Simulation summary

tetragonal Ruddlesden-Popper Sr$_{3}$Hf$_{2}$O$_{7}$ (I4/mmm), at 10 GPa / DFT (PBE) / change in volume -6.191 %
Ba2SrTi3O9 (P4/mmm), -1.5% uniaxial strain along [100] / PET-OMat-S (machine-learned potential) / volume 12.7 Å³/atom
MnFe (P4/mmm), (100) biaxial strain, ε$_{∥}$ = -4.5%, ε$_{⊥}$ = 0 / PET-OMat-S (machine-learned potential) / energy relative to the unstrained cell 46.29 meV/atom / mean in-plane stress, positive in tension -15.83 GPa
Tl3AsSe3 (R3m) / DFT (PBEsol) / lattice constant a 9.782 Å / lattice constant c 7.055 Å / density 7.881 g/cm³ / mean distance to the nearest neighbour 2.718 Å / shortest distance from As to its first shell of neighbours 2.415 Å / longest distance from As to its first shell of neighbours 2.415 Å; vs measured: a = 9.87, c = 7.094 Å (single crystal), density = 7.83 g/cm³
Sr$_{3}$Zr$_{2}$O$_{7}$ (I4/mmm) / DFT (r2SCAN) / lattice constant a 4.138 Å / lattice constant c 20.96 Å / density 5.157 g/cm³ / mean distance to the nearest neighbour 2.199 Å
ordered Hg$_{0.5}$Cd$_{0.5}$Se (P3m1), sheared by +3% between the [1$\bar{1}$00] and [0001] axes / DFT (PBEsol) / mean distance to the nearest neighbour 2.646 Å / shortest distance from Cd to its first shell of neighbours 2.639 Å / longest distance from Cd to its first shell of neighbours 2.651 Å
CaMg$_{2}$Sb$_{2}$ (P$\bar{3}$m1) / DFT (PBE) / shear modulus (Hill average) 25.88 GPa / Young's modulus (Hill average) 63.84 GPa / elastic constant C11 78.17 GPa / elastic constant C12 27.31 GPa / elastic constant C13 20.90 GPa
ordered In$_{0.5}$Ga$_{0.5}$Se$_{0.75}$Te$_{0.25}$, 2D form, +1.5% in-plane biaxial strain / DFT (PBEsol) / energy relative to the unstrained cell 2.468 meV/atom / mean in-plane stress, positive in tension 1.000 N/m